Computed values

Q: What does PBEsol on rescaled r2SCAN geometries give for an unsupported (110) film with a thickness of 3.11 nm, made of copper dialuminide in I4/mcm (29 atomic layers, Al termination on both faces, as-cut d12 = 1.35 Å to the subsurface Al layer, ordered N overlayer on the top face, coverage 4.9 atoms nm⁻², T = 300 K, I ∥ [001]) (remark: not checked against measurements)?
A: The Sharvin conductance per unit width is 25.5 G₀/nm, the conductance per unit cross-section in the ballistic limit is 0.635 ×10¹⁵ S/m², the ratio of ballistic conductance per cross-sectional area to that of the bulk is 0.556, the (σ/τ)/(σ/τ)_bulk at equal constant τ is 0.387 and the ballistic conductance relative to the clean film along the same crystal direction is 0.702.

Q: What does PBEsol on rescaled r2SCAN geometries give for an unsupported (111) film with a thickness of 0.76 nm, made of cobalt monosilicide in P213 (12 atomic layers, inequivalent faces, top face Co-terminated and cut 0.71 Å above the next Si layer, ordered Cl overlayer of 3 atoms/nm² on the top face, T = 300 K, transport along [1-21]) (remark: not checked against measurements; functionals differ widely on its moments)?
A: The conductance per unit width in the ballistic limit (Fermi energy shifted by -0.2 eV) is 2.67 G₀/nm, the conductance per unit width in the ballistic limit (Fermi energy shifted by -0.1 eV) is 2.91 G₀/nm, the conductance per unit width in the ballistic limit (Fermi energy shifted by +0.1 eV) is 2.15 G₀/nm and the conductance per unit width in the ballistic limit (Fermi energy shifted by +0.2 eV) is 2.64 G₀/nm.

Task: estimate the PBEsol + non-self-consistent spin-orbit coupling on rescaled r2SCAN geometries result for an unsupported (001) film with a thickness of 1.99 nm, made of HfAl3 in I4/mmm (D0₂₂ structure, 9 atomic layers, Al-terminated on both faces, 300 K, current along [110]) (remark: not checked against measurements).
Answer: Sharvin conductance per unit width 9.79 G₀/nm, conductance per unit cross-section in the ballistic limit 0.381 ×10¹⁵ S/m², ratio of ballistic conductance per cross-sectional area to that of the bulk 0.836 and (σ/τ)/(σ/τ)_bulk at equal constant τ 0.590